DFT results

Crystal; Case; Method; Remark; Bonded C–H distance [Å]
α-cristobalite SiO2(101) with 2.4 OSiMe3 and 2.4 OH per nm²; "surface C atom (bonded to 4 H; 0.7 Å above the adsorbate-free surface's top heavy atom) beside reacted atomic H (turned into CH4 (with CH3 from the slab, with no bond to the surface)), coverage 0.61 per nm²"; r²SCAN+rVV10; "one of several forms of this termination; other products may be lower"; 1.09